First-principles data

BaSbSe2F (P4/nmm); HSE06 with spin-orbit coupling; signed inversion gap at the HSE06 level (positive if normal, negative if inverted): 4.03 eV; SOC-included electronic gap at the HSE06 level: 0.20 eV; HSE06 topological band gap: 0.00 eV
rhombohedral Bi2Te3 (R-3m); HSE06 with spin-orbit coupling; signed inversion gap at the HSE06 level (positive if normal, negative if inverted): -0.56 eV; SOC-included electronic gap at the HSE06 level: 0.15 eV; HSE06 topological band gap: 0.15 eV
SrBiS2F (P4/nmm); HSE06 with spin-orbit coupling; signed inversion gap at the HSE06 level (positive if normal, negative if inverted): 4.39 eV; SOC-included electronic gap at the HSE06 level: 0.70 eV; HSE06 topological band gap: 0.00 eV
ZrAl4C4 (P-3m1); HSE06 with spin-orbit coupling; signed inversion gap at the HSE06 level (positive if normal, negative if inverted): 0.48 eV; SOC-included electronic gap at the HSE06 level: 0.00 eV; HSE06 topological band gap: 0.00 eV
Na2AuBi (Cmcm); HSE06 with spin-orbit coupling; signed inversion gap at the HSE06 level (positive if normal, negative if inverted): 0.47 eV; SOC-included electronic gap at the HSE06 level: 0.44 eV; HSE06 topological band gap: 0.00 eV
SbTe (P-3m1); HSE06 with spin-orbit coupling; signed inversion gap at the HSE06 level (positive if normal, negative if inverted): -0.40 eV; SOC-included electronic gap at the HSE06 level: 0.00 eV; HSE06 topological band gap: 0.00 eV
Ba2Ag2Sn (C2/c); HSE06 with spin-orbit coupling; signed inversion gap at the HSE06 level (positive if normal, negative if inverted): -0.19 eV; SOC-included electronic gap at the HSE06 level: 0.00 eV; HSE06 topological band gap: 0.00 eV
Sb2SiTe4 (R-3m); HSE06 with spin-orbit coupling; signed inversion gap at the HSE06 level (positive if normal, negative if inverted): -0.20 eV; SOC-included electronic gap at the HSE06 level: 0.00 eV; HSE06 topological band gap: 0.00 eV